According to HSE06 on r²SCAN geometries, an O atom (bonded to 3 In; 3.03 Å from the defect) at an O vacancy holding one H (charge -1; as H on metal; the missing O was bonded to 3 In and 1 Ga; nearest metals In at 2.1 Å, In at 2.3 Å, Ga at 2.4 Å, In at 2.6 Å and Ga at 3.7 Å) in glassy InGaZnO₄ (remark: such values missed their lab check; a learned potential made the glass; metals trap two of the electrons, and in HSE06 such forms are almost never as stable as charge +1) has an electric quadrupole coupling constant C_Q of the O-17 nucleus of 4.66 MHz. According to r²SCAN+rVV10, the reaction Zr-O + NH3 → Zr-NH2 + H-O of one molecule with one Zr-O bond in ZrO₂ with an amorphous structure (one site picked for a low TS (d(Zr–O) = 2.03 Å, CN(attacked Zr) = 7 O, CN(leaving O) = 3 Zr, ∠Zr–O–Zr = 106° and 110° to the bond), product) (remark: a learned potential made the glass; other bonds change too; the attacked bond doesn't fully break) has a net Bader charge of the zirconium atom under attack of 2.63 e, a QTAIM charge of the leaving O atom of -1.31 e, a Bader effective charge of the N atom originating from the molecule of -1.38 e and a Bader charge of the transferred hydrogen of 0.63 e. At the rev-vdW-DF2 level, the bond-breaking step that turns adsorbed AlHF into adsorbed AlH plus fluorine adatom on Al/Ir-terminated IrAl(110) (remark: this method missed its lab check; a bond is so stretched that an adsorbate may be little more than its pieces) shows an activation energy (E_a) relative to the adsorbed reactant state of 1.66 eV. At the HSE06 + Boltzmann transport with a constant mean free path level, Y₅Ir₃ (P6₃/mcm) (DFT-r2SCAN optimised crystal structure) (remark: not checked against measurements; the structure isn't fully relaxed) shows a [ρ(B) − ρ(0)]/ρ(0) (orbital, B ⊥ J, mean of three axes, Bλ = 100 T nm) of 3.7 %, a [ρ(B) − ρ(0)]/ρ(0) (orbital, B ⊥ J, mean of three axes, Bλ = 1000 T nm) of 83 %, an orbital magnetoresistance with field parallel to current (average of three axes, B times mean free path = 100 T nm) of 2.0 % and an orbital magnetoresistance with field parallel to current (average of three axes, B times mean free path = 1000 T nm) of 25 %. At the HISS level, O-site N in amorphous In-Zn mixed oxide ([In]:[Zn] = 1:2) (O site, originally CN = 3 with r(O–Zn) = 1.86, 1.90, 1.90 Å) (remark: a learned potential made the glass; not checked against measurements, and a related check on crystals missed; a single hole may be bound too weakly; one site in one model) shows an effective Hubbard correlation energy U of the defect of 0.55 eV. At the RPBE ΔSCF on r²SCAN+rVV10 geometries level, a C atom (in C10H9ClHf; bonded to 2 C and Hf, and to 2 Mo of the surface) of reacted HfCp2Cl2 (split into C10H9ClHf (on Mo), H (on Mo) and Cl (on Mo)) on bare Mo(110) (coverage 0.89 per nm²) (remark: not checked against measurements; other products may be lower) shows a core-level C 1s binding-energy shift (relative to C bonded to H, 2 C and Hf in gaseous HfCp2Cl2, after adding the adsorbate-free surface's work function) of -1.64 eV. At the DD-PBE0 on HSE06 geometries level, Cl on C's site next to a vacancy of C in 4H-SiC (P63mc) (4H polytype, charge +2, spin 1/2, on the quasi-cubic site of C and the quasi-cubic site of C, about C1 symmetry, nucleus: Si with 3 C at 1.87 to 1.90 Å and 1 Si at 2.65 Å, with the most spin) (remark: the isotropic part lacks core polarization) shows a ²⁹Si a_iso of -235 MHz and a ²⁹Si anisotropic hyperfine parameter b (with A∥ = a + 2b) of -31.3 MHz. According to ωB97M-V/SMD//B3LYP-D4, aqueous-phase Si–N bond scission via acidic hydrolysis with H₃O⁺ at the Si(NH₂)₂-NH site of a Si(NH₂)₂NH(SiH₂NH) ring cluster representing silicon nitride (1 M etchant, 3 more waters treated explicitly, associative channel) (remark: this method missed its lab check; the change with temperature is unreliable; probably overstates the barrier, as another protonated group would leave first; ωB97M-V's Si-N barriers are far below those from measured etch rates) has a ΔG‡ at 80 °C (maximum rise in G from the reactants or any prior minimum) of 24.2 kJ/mol, a base-10 logarithm of the per-bond Eyring rate in s⁻¹ at 80 °C and an etchant concentration of 1 mol L⁻¹ of 9.3, a ΔG‡ at 160 °C (maximum rise in G from the reactants or any prior minimum) of 29.8 kJ/mol and a base-10 logarithm of the per-bond Eyring rate in s⁻¹ at 160 °C and an etchant concentration of 1 mol L⁻¹ of 9.4. According to PBE0-D3(BJ), the gas-phase reaction PtF4 → PtF3 + F (remark: spin-orbit coupling is treated only roughly) has a reactant Pt-F distance to the leaving group of 1.865 Å, an overall Wiberg-Mayer bond order between the leaving ligand and the rest of the complex of 0.60, a relaxed bond force constant k_relaxed for the bond that dissociates of 465 N/m, a Bader fragment charge of the leaving ligand before dissociation of -0.52 e and an electronic dissociation energy to unrelaxed fragments of 303 kJ/mol. At the ωB97M-V/C-PCM//B3LYP-D4 level, the aqueous cleavage of the B-N bond of B(OH)2-NHSiH3 (a cluster model of SiBN) by water (helped by H3PO4) (3 further explicit waters, etchant at 1 mol/L, an alternative to the lowest path found, associative path) (remark: this method missed its lab check) shows a ΔG‡ at 25 °C (maximum rise in G from the reactants or any prior minimum) of 66.0 kJ/mol. According to r²SCAN+rVV10 with PBEsol's Born charges and ε∞, an anatase TiO₂/HfO₂ (001) superlattice (1 and 1 cation planes in turn, stress-free, space group C2, the ideal anatase cell's axes a ≤ b, single domain at 0 K and fixed strain) (remark: this method missed its lab check; the cell is polar, so this may be a frozen ferroelectric's response) has a smallest eigenvalue of the static dielectric tensor of 13.9, a second-largest principal static dielectric constant of 27.9 and a highest principal value of the static permittivity tensor of 84.3. According to LAK on r²SCAN geometries, a Ga atom (bonded to 4 O; 3.24 Å from the defect) at an O vacancy holding one H (charge -1; as H on metal; the missing O was bonded to 2 Ga and 1 Zn; nearest metals Zn at 1.6 Å, Ga at 1.8 Å, Zn at 3.0 Å, Ga at 3.2 Å and Zn at 3.3 Å) in amorphous GaZnO_x (Ga/Zn = 1/2) (remark: such values missed their lab check; a learned potential made the glass; metals trap two of the electrons, and in HSE06 such forms are almost never as stable as charge +1) has a ⁷¹Ga quadrupole coupling C_Q (eQV_zz/h) of 23.6 MHz.